DFT results

Compound; Symmetry; Functional; Remark; m_e* [m0]
Sn2PtS3Se3; Cm; rVV10; doubtful; 0.58
Na₂ZnO₂; Ibam, no. 72; DFT (PBEsol); -; 0.29
HfSnGe₂O₈; C2/m, no. 12; r²SCAN-L; -; 0.30
Li₄NI; P4/nmm, no. 129; r²SCAN+D3(BJ); -; 0.31
CsInRuH6; P312; DFT (r2SCAN); -; 1.19
Al6P2AsSb3; P3m1; DFT (r2SCAN); -; 0.38
InB₃N₄; P4̄3m, no. 215; TASK; -; 0.81
LiCu₂PSe₄; I4̄2m, no. 121; DFT (r2SCAN); doubtful; 0.87
Ag₂B₂S₃Se; C2, no. 5; MGGAC; -; 0.37
Ca₂Zn₃S₄Te; R3m, no. 160; DFT (PBEsol); doubtful: the gap is so narrow that the bands may be inverted; 0.20
Ba3Lu2S6; I4/mmm; r²SCAN-L; -; 0.94
LiIBr2; P63/mmc; BEEF-vdW; -; 0.38